DFT results

Ni2Al3 (P-3m1), N trapped at a vacancy of Ni, N next to 4 Al by PBEsol on rescaled r2SCAN geometries (remark: not checked against measurements; the lowest interstitial has a host atom off its site, which may take a high barrier to reach; in the undisturbed crystal it would dissolve less, bind to vacancies more strongly and perhaps move faster) -> E_b of interstitial N to the vacancy (no ZPE, E_b > 0 for attraction) 1.14 eV, E_b(N–vacancy) for interstitial N (positive = bound, incl. r²SCAN ZPE) 1.14 eV